DFT results

Si(GeH3)(SiH3)2-H + HF (Si-H cleavage in water, SiGe cluster model), 3 further explicit waters, etchant at 1 mol/L, associative path by LC-ωPBE-D3(BJ)/SMD//B3LYP-D4 (remark: this method missed its lab check; in ωB97M-V/SMD it lies below a neighboring minimum, so is no barrier from that side) -> free energy of activation from the separated reactants to the first transition state at 25 °C (Si–F bond formation with 2 hydrogen transfers) 82.9 kJ mol⁻¹
amorphous-phase InGaZnO4, In atom (bonded to 5 O; 3.58 Å from the defect) at an O vacancy holding one H (charge -1; as H on metal; the missing O was bonded to 2 In and 1 Ga; nearest metals Ga at 2.1 Å, Ga at 2.3 Å, In at 2.6 Å, In at 2.8 Å and In at 3.5 Å) by LAK on r2SCAN geometries (remark: such values missed their lab check, which had only other elements; a learned potential made the glass; it may ionize in a larger cell; metals trap two of the electrons, and in HSE06 such forms are almost never as stable as charge +1) -> indium-115 quadrupolar coupling C_Q 123 MHz
the reaction acac* + HI* → Hacac* + I* on Ru(0001), Hacac: acetylacetone (enol), acac: acetylacetonate by optB88-vdW//rev-vdW-DF2 (remark: not checked against measurements) -> energy change of the surface reaction, each species adsorbed on its own -1.77 eV
amorphous InGaZnO_x (In/Ga/Zn molar ratio 3/1/1), O atom (bonded to 3 In and 1 Zn; 2.84 Å from the defect) at an O vacancy holding two H (charge 0; as two H on metals; the missing O was bonded to 3 In and 1 Ga; nearest metals Ga at 1.8 Å, In at 2.3 Å, In at 2.7 Å, In at 2.7 Å and In at 3.4 Å) by DFT-r2SCAN (remark: not checked against measurements; a learned potential made the glass; with the core hole its sign may differ) -> initial-state oxygen 1s core-electron binding energy minus its mean value in the film without defects 0.05 eV, ΔEB(O 1s, initial state) with respect to the same site in the defect-free cell -0.15 eV
a-Al2O3 slab with 7.2 surface OH per nm², reaction MoCl5 → MoCl4* + Cl* at a full inhibitor layer of ethanol (bound by EtOH + OH* → C2H5O* + H2O; 5.4 per nm²), less one molecule per cell,, 1.11 nm² cell by r2SCAN+rVV10 (remark: not checked against measurements; a surface atom is drawn up, over an unknown barrier; one patch of a glass that a learned potential made; the slab has a lower form) -> E(adsorbed products) − E(separated reactants) 0.04 eV
the gas-phase dissociative ionization e⁻ + Co(CO)2(NO)(N2) → Co(CO)(NO)(N2) + CO⁺ + 2 e⁻ by B2GP-PLYP-D3(BJ)//ωB97X-D3(BJ) (remark: not checked against measurements) -> 0 K thermochemical threshold energy 15.49 eV
aqueous-phase deprotonation reaction [RuO(H2O)5]²⁺ → [Ru(OH)3(H2O)3]⁺ + H⁺ by ωB97M-V/SMD//B3LYP-D4 with 12 explicit outer waters (remark: this method missed its lab check; the method's mean absolute error on like measurements is 1.6 log units) -> pKa (25 °C) 1.5, standard Gibbs free energy change for the reaction at 25 °C 8.4 kJ mol⁻¹
gas-phase dissociative ionization e⁻ + SnH(OMe) → Sn(OMe) + H⁺ + 2 e⁻ by r2SCAN-D4//ωB97X-D3(BJ) (remark: not checked against measurements) -> 0 K thermochemical threshold energy 16.22 eV
conversion of MoO(N(CH3)2) adsorbed on Mo(111) into surface-bound Mo(N(CH3)2) and one oxygen adatom by rev-vdW-DF2 (remark: this method puts whole depositions too far uphill) -> energy change of the surface reaction, each species adsorbed on its own 0.28 eV
amorphous InGaZnO_x (In/Ga/Zn molar ratio 5/1/3), In atom (bonded to 5 O at 2.10 to 2.17 Å), defect-free, quenched sample 4 by LAK on r2SCAN geometries (remark: such values missed their lab check, which had only other elements; a learned potential made the glass) -> indium-115 quadrupolar coupling C_Q 229 MHz
a-Ta2O5 slab with 4.7 surface OH per nm², reaction O-H* + MoO2Cl2 → O-MoO2Cl* + HCl at a full inhibitor layer of butanethiol (bound by BuSH + OH* → C4H9S* + H2O; 3.1 per nm²), 1.27 nm² cell, gas at 10 Pa by transition-state theory on HSE06-D3(BJ)//r2SCAN+rVV10 (remark: not checked against measurements; one patch of a glass that a learned potential made; the slab has a lower form; with estimated vibrations) -> lg(r_net / s⁻¹) per site, competing pathways excluded, T = 250 °C -0.6, lg(r_net / s⁻¹) per site, competing pathways excluded, T = 400 °C -0.9, lg(r_net / s⁻¹) per site, competing pathways excluded, T = 550 °C -1.0
monoclinic Pd3Bi2S2 (C2/m), r2SCAN structure, axes c < b < a by r2SCAN + spin-orbit coupling -> product of bulk resistivity and electron mean free path ρ0λ (constant λ, conductivity averaged over directions) 28.9 ×10⁻¹⁶ Ω m²